Simulation summary

r²SCAN run on Sc6OsO12 [R-3], (0001) surface finished: ionization potential (IP) = 5.42 eV
r²SCAN run on Na8SnO6 [P63cm, #185] finished: shear modulus G = 27 GPa, Young's modulus of elasticity = 70 GPa
r2SCANh run on Ag2CdO4 [I41/amd, #141] finished: theoretical E_g = 1.69 eV
PBE0 run on corundum-type Lu2S3 finished: E_form = -2.25 eV/atom
r2SCAN+U with independent particles and r2SCAN+U's gap, at long wavelengths run on NiAsO3 [P1, #1] finished: Δn(ω→0) in the IPA = 0.059, long-wavelength refractive index (IPA) = 2.04
r2SCAN+rVV10 run on InSiS3 [P-31m] finished: vdW-corrected r2SCAN phonon thermal conductivity κ_ph in the direction of best heat conduction at 300 K = 6.9 W/mK
r2SCAN+rVV10 run on CaHfS3 [Pnma, #62], (101) face finished: surface formation energy = 0.88 J m⁻²
PET-MAD, in a cluster expansion on structures that the potential relaxed and DFT didn't run on ordered ScSe0.75S0.25 [Cmmm, #65], pair: S Se finished: antisite concentration at 1000 K from a cluster expansion fitted to a machine-learned potential = 75 %, chemical ordering energy from a cluster expansion fitted to a machine-learning potential = 5 meV atom⁻¹
HSE06 run on Li2MgGeTe4 [I-4, #82] finished: theoretical smallest direct band-gap energy E_g,dir = 2.16 eV
r²SCAN run on ordered Mg0.4Zn0.6Se0.2S0.8 [Cm, #8] finished: E_form = -1.21 eV/atom
r2SCANh, of the electrons alone, at long wavelengths run on SrLa2Bi2Mg3O12 [P1, #1] finished: Δn = 0.016, index of refraction (n) = 2.020
Boltzmann equation in r2SCAN+rVV10 run on MgZn2As2 [P-3m1, #164], temperature: 300 finished: direction-averaged lattice thermal conductivity κ_L at 300 K from dispersion-corrected r2SCAN = 2.83 W/mK, lowest principal lattice thermal conductivity at 300 K from the phonon Boltzmann equation with r2SCAN force constants = 2.11 W/mK, r2SCAN Boltzmann-transport lattice thermal conductivity anisotropy (highest/lowest direction) at 300 K = 1.51, mean relative phonon linewidth at 300 K (BTE, r2SCAN) = 5.14 %, r2SCAN BTE coherent share of κ_lat at 300 K = 9.94 %